Formula; System; Method; Remark; Minimum Ru–Al bond length [angstrom]; Largest bonded Ru–Al distance [angstrom]; Shortest Ru–Ru bond length [angstrom]; Longest Ru–Ru bond length [angstrom]; Bond length between surface Ru and adsorbate S [angstrom]
bare RuAl(110); "surface Ru atom (bonded to 6 Al and 4 Ru, and to S of the adsorbate; 0.1 Å above the adsorbate-free surface's top heavy atom) beside reacted MeSH (split into CH3S (on Ru) and H (on Ru)), coverage 1.00 per nm²"; r2SCAN+rVV10; other products may be lower; 2.57; 2.71; 2.95; 3.09; 2.29